Crystal & Space group & Method & Remark & Result \\
\hline
Cr1 O8 P2 Sb1 & #11 & r2SCAN+U & - & electron occupation of the 3d subshell per chromium atom 4.0; Cr 3d-band center vs. VBM (occupied states) -2.21 eV; electron occupation of the 5s subshell per antimony atom 1.7; Sb 5s-band center vs. VBM (occupied states) -5.67 eV; electron occupation of the 5p subshell per antimony atom 1.3; Sb 5p-band center vs. VBM (occupied states) -4.62 eV \\
Ag2 Ca6 Ni1 & #14 & r2SCAN & - & electron occupation of the 3d subshell per nickel atom 9.2; band center ε_3d − E_F of occupied Ni states -1.61 eV; electron occupation of the 4d subshell per silver atom 9.9; band center ε_4d − E_F of occupied Ag states -5.05 eV \\
Nd2(C2O4)(HPO3)2·4H2O & #2 & r2SCAN shifted to the HSE06 gap & - & refractive index at 589 nm in a direction 47° from the b axis 1.54; refractive index at 589 nm in a direction 43° from the b axis 1.61; 589 nm refractive index for polarization 38° off the c-axis 1.65 \\
B3 Rh1 W3 & #63 & r2SCAN & - & absorption cross section per unit volume of a small sphere in water from 400 to 700 nm 12 μm²/μm³; absorption cross section per unit volume of a small sphere in water from 700 to 1350 nm 3.6 μm²/μm³ \\
LaVNiP2 & I-4m2 & r2SCAN & - & product of resistivity and electron mean free path along the least favourable axis 42.0 ×10⁻¹⁶ Ω m²; current spin polarization 85 % \\
S6 Sc1 Sr2 Ta1 & #14 & r2SCAN+SOC & - & hole-band spin splitting 0.00 meV; valence-band linear Rashba/Dresselhaus spin-splitting coefficient 0.00 eV Å; spin-orbit-induced spin splitting in the conduction band 0.00 meV; conduction-band spin-splitting coefficient α 0.00 eV Å \\
As1 S3 Sc6 & #11 & r2SCAN & metallic, and in good metals electrons carry most of the heat & electronic thermal conductivity from the Wiedemann–Franz law at 300 K 5.0 W/mK; ratio of bulk to shear moduli (K/G) 1.77; compressional wave velocity 6.42 km/s; v_t 3.64 km/s; mean acoustic wave velocity 4.05 km/s; Debye temp. 447 K; minimum lattice thermal conductivity 1.0 W/mK \\
ordered Mg0.5Cd0.5S & #122 & r2SCAN & - & distance to the convex hull 16 meV per atom; energy of cohesion 3.40 eV/atom; crystallographic density D_x 3.48 g/cm³ \\
Sc8O3N5 & R-3m & r2SCAN & - & unscreened Drude ħω_p 5.38 eV; smallest principal value of unscreened ħω_p 5.22 eV; ħω of the lowest plasmon 2.26 eV; spectral width of the transmission window above the plasmon 1.05 eV; −Re(ε)/Im(ε) at a wavelength of 633 nm 2.1; solar energy absorption of an opaque layer 38 % \\
Ni1 S4 Ti2 & #227 & r2SCAN & - & orbital-resolved DOS at E_F for Ni 3d (eV⁻¹ per Ni atom) 0.52; orbital-resolved DOS at E_F for Ti 3d (eV⁻¹ per Ti atom) 0.43; orbital-resolved DOS at E_F for S 3p (eV⁻¹ per S atom) 0.071 \\
Ba3 O8 Si2 Sr1 & #164 & r2SCAN & - & modulus of rigidity 41.7 GPa; Young modulus 107 GPa; Poisson's ratio ν 0.28; crystallographic density D_x 5.06 g/cm³; bulk modulus 81.6 GPa; A^U 0.81 \\
As1 Mg1 S3 & #12 & r2SCAN+rVV10 & - & magnitude of C_Q(As) 10.6 MHz; highest As NQR frequency 5.46 MHz \\
InSb2S4I & C2/m & HSE06 & - & theoretical smallest direct band-gap energy E_g,dir 1.55 eV; theoretical band-gap energy (incl. SOC) 1.29 eV; theoretical direct band gap with SOC 1.38 eV \\
Al1 Mg6 Sn1 & #38 & r2SCAN & - & ħω_p 6.20 eV; rms electron group velocity at E_F 9.64 ×10⁵ m/s; ρλ 13.0 ×10⁻¹⁶ Ω m²; smallest intraband plasma frequency 5.95 eV; Drude plasma energy (maximum over directions) 6.63 eV; product of resistivity and electron mean free path along the most favourable axis 11.6 ×10⁻¹⁶ Ω m² \\
YMg30CoO32 & P4/mmm & r2SCAN+U & - & nearest-neighbour Mg–O distance 2.01 Å; nearest-neighbour Y–O distance 2.19 Å; nearest-neighbour Co–O distance 2.22 Å \\
Ba1 Cr1 F1 Se2 & #11 & r2SCAN & - & electron band mass 0.97 mₑ \\